DFT results

Within WC, MgScPt (I4mm, tetragonal) (on the lattice of MgScNi) is found to have a near-Fermi-level density of states (DOS, window half-width ≈ 0.2 eV) of 0.618 states/eV per atom and a mean magnitude of the group velocity on the Fermi surface of 4.701 10⁵ m/s.

Ta2WMoN4 (P3m1) was studied in MS-PBEl, where its near-Fermi-level density of states (DOS, window half-width ≈ 0.2 eV) equals 0.310 states/eV per atom.

Zr5Zn (P-62m, hexagonal) was studied in PBEsol, where its near-Fermi-level density of states (DOS, window half-width ≈ 0.2 eV) equals 0.971 states/eV per atom.

In2Ga2Sb3As (P3m1, trigonal) (+3% biaxial strain in the (0001) plane, other dimensions held) was studied in MS-PBEl, where its near-Fermi-level density of states (DOS, window half-width ≈ 0.2 eV) equals 0.090 states/eV per atom and its avg. in-plane stress (+ = tension) equals 2.817 GPa.

Within SCAN+rVV10, Hf2NbSn (P4/mmm, tetragonal) is found to have a near-Fermi-level density of states (DOS, window half-width ≈ 0.2 eV) of 0.639 states/eV per atom and a mean magnitude of the group velocity on the Fermi surface of 4.223 10⁵ m/s.

Within r2SCAN-L, ZrTaNb2Ge2 (P4mm, tetragonal) is found to have a near-Fermi-level density of states (DOS, window half-width ≈ 0.2 eV) of 0.413 states/eV per atom.

Within PBEsol, GaY2BP4 (Pm, monoclinic) is found to have a near-Fermi-level density of states (DOS, window half-width ≈ 0.2 eV) of 0.196 states/eV per atom.

Within SCAN, Zn4S2SeTe (P4mm) is found to have a near-Fermi-level density of states (DOS, window half-width ≈ 0.2 eV) of 0.105 states/eV per atom.

Within TM, hexagonal YPdAl (P-62m, hexagonal) (remark: doubtful: the average over energy may be far from the value at the Fermi level itself, and can even change the other way) is found to have a near-Fermi-level density of states (DOS, window half-width ≈ 0.2 eV) of 0.676 states/eV per atom.

Within LDA, HfCoNiSi3 (R3m, rhombohedral) is found to have a near-Fermi-level density of states (DOS, window half-width ≈ 0.2 eV) of 0.351 states/eV per atom.

Pt5InGa (P4/mmm) was studied in TM, where its near-Fermi-level density of states (DOS, window half-width ≈ 0.2 eV) equals 0.697 states/eV per atom.

Mn3Si (Pm-3m, cubic) was studied in AM05, where its near-Fermi-level density of states (DOS, window half-width ≈ 0.2 eV) equals 1.189 states/eV per atom, its mean magnitude of the group velocity on the Fermi surface equals 1.765 10⁵ m/s, its spin polarisation near the Fermi level equals 57.85 % and its largest on-site spin moment equals 1.671 μB. As measured, Mn3Si (Heusler type, Fm-3m) has an ordered moment of 0.2 μB (for Mn, Mn II site, approximate).

Within PBEsol, Hf2TiC3 (I4/mmm, tetragonal) (on the lattice of Ta2TiC3) is found to have a near-Fermi-level density of states (DOS, window half-width ≈ 0.2 eV) of 0.129 states/eV per atom.

Within LDA, V6Sn2O (P-3m1, trigonal) (on the lattice of Ti6Sn2O) is found to have a near-Fermi-level density of states (DOS, window half-width ≈ 0.2 eV) of 0.878 states/eV per atom.

Within PBEsol, LaPdZnPb2 (I-4m2, tetragonal) is found to have a near-Fermi-level density of states (DOS, window half-width ≈ 0.2 eV) of 0.297 states/eV per atom.

Within HISS, NbWCN (Amm2, orthorhombic) is found to have a near-Fermi-level density of states (DOS, window half-width ≈ 0.2 eV) of 0.061 states/eV per atom.

Within mBEEF, LaYAl2In2 (P-3m1, trigonal) is found to have a near-Fermi-level density of states (DOS, window half-width ≈ 0.2 eV) of 0.481 states/eV per atom.

fcc Cu (+1% biaxial strain in the (110) plane) was studied in HSE12, where its near-Fermi-level density of states (DOS, window half-width ≈ 0.2 eV) equals 0.209 states/eV per atom and its mean magnitude of the group velocity on the Fermi surface equals 15.55 10⁵ m/s.

Within PBEsol, SrIrGe3 (I4mm, tetragonal) is found to have a near-Fermi-level density of states (DOS, window half-width ≈ 0.2 eV) of 0.340 states/eV per atom.

BaSr2Mg (P4mm, tetragonal) (on the lattice of BaSr2Zn) was studied in HSE06, where its near-Fermi-level density of states (DOS, window half-width ≈ 0.2 eV) equals 1.074 states/eV per atom and its mean magnitude of the group velocity on the Fermi surface equals 2.250 10⁵ m/s.

MoNi3Zn2 (P4/mmm, tetragonal) was studied in LAK, where its near-Fermi-level density of states (DOS, window half-width ≈ 0.2 eV) equals 0.580 states/eV per atom.

Within OFR2, Ti2MoGeSi5 (C2, monoclinic) is found to have a near-Fermi-level density of states (DOS, window half-width ≈ 0.2 eV) of 0.293 states/eV per atom.

Within r²SCAN, Ti5WZn2 (I4/mmm) is found to have a near-Fermi-level density of states (DOS, window half-width ≈ 0.2 eV) of 1.275 states/eV per atom.

MgRuGa (Pmmm, orthorhombic) was studied in optB88-vdW, where its near-Fermi-level density of states (DOS, window half-width ≈ 0.2 eV) equals 0.550 states/eV per atom, its mean magnitude of the group velocity on the Fermi surface equals 4.771 10⁵ m/s, its isotropic shear modulus μ (Hill approximation) equals 49.94 GPa, its aggregate Young's modulus Y (VRH) equals 128.7 GPa, its Poisson's ratio (Voigt–Reuss–Hill average) equals 0.288 and its polycrystalline longitudinal sound velocity equals 5.337 km/s.

CaCuIn2 (Cmcm, orthorhombic) (at 0.5 GPa) was studied in r2SCAN+SOC, where its near-Fermi-level density of states (DOS, window half-width ≈ 0.2 eV) equals 0.279 states/eV per atom.

Au3Ag2 (C2/m, monoclinic) was studied in HSE06, where its near-Fermi-level density of states (DOS, window half-width ≈ 0.2 eV) equals 0.216 states/eV per atom.

Hf2NbSe2Te4 (P3m1) (+1.5% uniaxial strain along [11-20], other dimensions held) was studied in r2SCAN+D3(BJ), where its near-Fermi-level density of states (DOS, window half-width ≈ 0.2 eV) equals 0.372 states/eV per atom, its elastic strain energy equals 1.640 meV atom⁻¹ and its applied uniaxial stress (σ > 0 for tension) equals 1.332 GPa.

Within HSE06, BaCaZnMg (F-43m, cubic) is found to have a near-Fermi-level density of states (DOS, window half-width ≈ 0.2 eV) of 0.716 states/eV per atom and a mean magnitude of the group velocity on the Fermi surface of 4.439 10⁵ m/s.

Co2HfSi2 (I4/mmm, tetragonal) (+3.6% shear strain between [100] and [001]) was studied in LAK, where its near-Fermi-level density of states (DOS, window half-width ≈ 0.2 eV) equals 0.387 states/eV per atom.

Ta2Al3 (C2/m) was studied in r²SCAN, where its near-Fermi-level density of states (DOS, window half-width ≈ 0.2 eV) equals 0.391 states/eV per atom, its orientationally averaged unscreened plasma frequency equals 4.102 eV and its product of resistivity and electron mean free path, averaged over directions equals 16.07 10⁻¹⁶ Ω m².

TiCoSi (P4/nmm, tetragonal) (at 10 GPa) was studied in r²SCAN, where its near-Fermi-level density of states (DOS, window half-width ≈ 0.2 eV) equals 0.712 states/eV per atom.

Within PBEsol, V4C2AsSe (P-6m2, hexagonal) (on the lattice of Ti4C2AsSe) is found to have a near-Fermi-level density of states (DOS, window half-width ≈ 0.2 eV) of 0.838 states/eV per atom.